Computed values

crystal	space group	case	functional	E_vac − E_VBM [eV]
ZnCl2	I-42d	(110) surface, 7.8 Å film	HSE06@PBE	8.8
HfS2	P6_3mc	2D sheet, 1 ML	DFT (LDA)	6.4
MgGeN2	P3m1	(11-20) surface, 11.2 Å thick	DFT-HSE06	5.5
NaSb	P2_1/c	(001) surface, 5.5 Å thick	DFT (LDA)	3.9